First-principles data

Within r²SCAN+D3(BJ), VClBr₃ [Pmn2₁] (P = 3 GPa) is found to have a longest V–neighbour distance in the first coordination sphere of 2.266 Å and a (V − V0)/V0 of -17.73 %.
Mn₆V₃NbTa₂ [Cmmm] (+1% (010) biaxial strain) was studied in r²SCAN, where its longest V–neighbour distance in the first coordination sphere equals 2.540 Å and its ε⊥ (normal to the (010) plane) equals -0.899 %.
Within r²SCAN, CrVB₂ [Amm2] is found to have a longest V–neighbour distance in the first coordination sphere of 2.274 Å.
Within HSE06, VMgO₃ [Cmcm] (+1.6% (100) biaxial strain) is found to have a longest V–neighbour distance in the first coordination sphere of 1.639 Å and an ε⊥ (normal to the (100) plane) of -0.717 %.
VInO₄ [Cmcm] (under uniaxial strain of -0.8% in the [100] direction) was studied in r²SCAN, where its longest V–neighbour distance in the first coordination sphere equals 1.770 Å and its strain averaged over the two transverse directions equals 0.355 %.
BiSbV₂O₈ [P2] (+4.5% (100) biaxial strain) was studied in r²SCAN, where its longest V–neighbour distance in the first coordination sphere equals 1.752 Å.
Within r²SCAN, VP₂ [C2/m] (under uniaxial strain of -1.6% in the [001] direction) is found to have a longest V–neighbour distance in the first coordination sphere of 3.122 Å and a strain averaged over the two transverse directions of 0.290 %.
V₂ZnO₆ [Amm2] (P = 8 GPa) was studied in r²SCAN (remark: doubtful: the result may have an error that comes from the set-up or the analysis), where its longest V–neighbour distance in the first coordination sphere equals 1.827 Å.